Computed values

Task: estimate the rVV10 result for C6H17PN2O5 (P-1) (remark: doubtful: the cell isn't fully relaxed).
Answer: wavenumber of the lowest-lying optical phonon at the Brillouin zone centre (negative if imaginary) 44.63 cm⁻¹

Q: What does r2SCAN give for K2MgP2Rb2 (R-3m)?
A: The wavenumber of the lowest-lying optical phonon at the Brillouin zone centre (negative if imaginary) is 43.29 cm⁻¹.

Task: estimate the PBEsol result for S5Se2Zn7 (C2/m).
Answer: wavenumber of the lowest-lying optical phonon at the Brillouin zone centre (negative if imaginary) -85.63 cm⁻¹

Task: estimate the MACE-MPA-0 (machine-learned potential) result for γ-AlTi (uniaxial [110] strain of +0.75%).
Answer: wavenumber of the lowest-lying optical phonon at the Brillouin zone centre (negative if imaginary) 225.2 cm⁻¹

Task: estimate the SevenNet-l3i5 (machine-learned potential) result for AsCo2Pd2Sb (P4mm).
Answer: wavenumber of the lowest-lying optical phonon at the Brillouin zone centre (negative if imaginary) 52.27 cm⁻¹

Task: estimate the PET-OMat-S (machine-learned potential) result for Mo2V3W6 (C2/m).
Answer: wavenumber of the lowest-lying optical phonon at the Brillouin zone centre (negative if imaginary) 59.53 cm⁻¹

Q: What does MACE-MPA-0 (machine-learned potential) give for Co4Cu2NiRh (P4/mmm)?
A: The wavenumber of the lowest-lying optical phonon at the Brillouin zone centre (negative if imaginary) is 116.0 cm⁻¹.

Task: estimate the PBEsol result for RbMgP (P4/nmm).
Answer: wavenumber of the lowest-lying optical phonon at the Brillouin zone centre (negative if imaginary) 74.02 cm⁻¹, average high-frequency dielectric constant 6.279 and orientationally averaged refractive index in the long-wavelength limit 2.506

Q: What does PBEsol give for ordered SnS0.25Te0.75 (R3m)?
A: The wavenumber of the lowest-lying optical phonon at the Brillouin zone centre (negative if imaginary) is 34.98 cm⁻¹.

Q: What does rVV10 give for ZnMnO2F2 (Cmmm)?
A: The wavenumber of the lowest-lying optical phonon at the Brillouin zone centre (negative if imaginary) is 88.60 cm⁻¹.

Task: estimate the MACE-MPA-0 (machine-learned potential) result for Al2Ca3O9Ti (P-3m1).
Answer: wavenumber of the lowest-lying optical phonon at the Brillouin zone centre (negative if imaginary) -75.01 cm⁻¹

Q: What does SevenNet-l3i5 (machine-learned potential) give for AlGa2N4Sc (I-4)?
A: The wavenumber of the lowest-lying optical phonon at the Brillouin zone centre (negative if imaginary) is 189.8 cm⁻¹.

Q: What does SevenNet-l3i5 (machine-learned potential) give for AlCsTe2 (C2/c)?
A: The wavenumber of the lowest-lying optical phonon at the Brillouin zone centre (negative if imaginary) is 26.04 cm⁻¹.

Task: estimate the PET-OMAD-S (machine-learned potential) result for a freestanding sheet of S2Sn (under an in-plane biaxial strain of +2.4%).
Answer: wavenumber of the lowest-lying optical phonon at the Brillouin zone centre (negative if imaginary) 191.3 cm⁻¹

Task: estimate the MACE-MPA-0 (machine-learned potential) result for BaCaO8Y4 (F-43m).
Answer: wavenumber of the lowest-lying optical phonon at the Brillouin zone centre (negative if imaginary) 97.67 cm⁻¹

Task: estimate the PET-OMat-S (machine-learned potential) result for HfW2Sn (P21/m).
Answer: wavenumber of the lowest-lying optical phonon at the Brillouin zone centre (negative if imaginary) 43.26 cm⁻¹